First-principles data

* free-standing 2H-WSe₂ monolayer with Ge at the Se site: r²SCAN+rVV10 (remark: such values missed their lab check) (0/+1) thermodynamic transition level above the valence band edge -0.27 eV, (0/+1) thermodynamic transition level below the conduction band edge 1.97 eV, defect level ε(+1/0) with respect to the vacuum level -5.61 eV, (-1/0) thermodynamic transition level above the valence band edge 0.75 eV, (-1/0) thermodynamic transition level below the conduction band edge 0.96 eV, defect level ε(0/-1) with respect to the vacuum level -4.60 eV
* Cl–Cd pair (neutral atoms, isolated), lowest electronic state found, unrestricted calculation: scalar-relativistic r²SCAN spin-squared expectation value ⟨S²⟩ at 0.25 Å 0.75, spin-squared expectation value ⟨S²⟩ at 0.3 Å 0.76, spin-squared expectation value ⟨S²⟩ at 0.35 Å 0.76, spin-squared expectation value ⟨S²⟩ at 0.4 Å 0.75, spin-squared expectation value ⟨S²⟩ at 0.5 Å 0.76, spin-squared expectation value ⟨S²⟩ at 0.6 Å 0.75